DFT results

formula & symmetry & system & method & remark & formation energy per atom [eV atom⁻¹] \\
\hline
tetragonal W5RuIr4 & P4/mmm & - & HSE06 & doubtful: it includes the strain energy of another functional's geometry & -0.25 \\
InGa3AlP4Sb & Pm & - & MS0 & doubtful: it includes the strain energy of another functional's geometry & -0.36 \\
Zr3Rh2PdAl3 & P-62m & - & MS-PBEl & - & -0.91 \\
Sr2Sn3O8 & C2/m & - & PBEsol & - & -2.22 \\
Ca2Y3LuO8 & Cm & - & r²SCAN & - & -3.67 \\
BaSrRu2Te2O12 & C2 & - & LDA & doubtful: it includes the strain energy of another functional's geometry & -1.86 \\
monoclinic AlGa3Sn4Te4 & Pm & - & r2SCAN+D3(BJ) & - & -0.21 \\
monoclinic MnGeS4 & C2/m & - & HSE06 & doubtful: it includes the strain energy of another functional's geometry & -0.39 \\
orthorhombic LuScMn2Ru2Si4 & C222 & - & MS1 & doubtful: it includes the strain energy of another functional's geometry & -0.67 \\
orthorhombic SrPb4S5 & Immm & - & BEEF-vdW & - & -0.97 \\
monoclinic MgSb2F8 & C2/m & two-dimensional (2D) nanosheet, 1-layer-thick film & SCAN+rVV10 & doubtful: it includes the strain energy of another functional's geometry & -2.80 \\
Ca8Pd6CuAg & Fmm2 & - & SOGGA & doubtful: it includes the strain energy of another functional's geometry & -0.45 \\
LiLuF4 & I41/a & - & LDA & doubtful: it includes the strain energy of another functional's geometry & -3.96 \\
hexagonal ordered Sn0.5Ge0.5 & P63/mmc & - & r²SCAN & - & 0.03 \\
rhombohedral In2CoNiSb2 & R3m & - & PBEsol & - & -0.13 \\
Sc4Hf4BiAs3 & I4mm & - & HSE06 & doubtful: it includes the strain energy of another functional's geometry & -0.83 \\